Simulation summary

InAlGa2AsSb3 (Pm)
functional: HSE06
remark: doubtful: the gap is so narrow that the bands may be inverted
hole effective mass (harmonic mean over directions): 0.085 m0